First-principles data

- wurtzite GaN in P63mc, Mg–B defect pair (Mg_Ga–B_Ga), charge 0, spin 1/2, about C1 symmetry, nucleus: Ga with 4 N at 1.88 to 1.95 Å, 1.94 Å from the atom with the most spin: DFT-HSE06 (remark: the isotropic part lacks core polarization) principal value of A(⁶⁹Ga) closest to zero -92.6 MHz, middle principal value of A(⁶⁹Ga) by magnitude -94.4 MHz, principal value of A(⁶⁹Ga) with the greatest magnitude -95.3 MHz